DFT results

We ran r2SCAN on r2SCAN+rVV10 geometries on a free-standing (101) film of 4 cation layers cut from polar orthorhombic (Pca21) ZrO2 (polar axis c, with 3 H2O taken up on each face and 1 × (H⁺ taken off on the positive face and H⁺ added on the negative face) per 37 Å² cell) (remark: not checked against measurements; the bare film is only metastable) and found that its total adsorption energy E_ads of H2O per cell, referenced to the clean film (negative = exothermic) is -8.769 eV.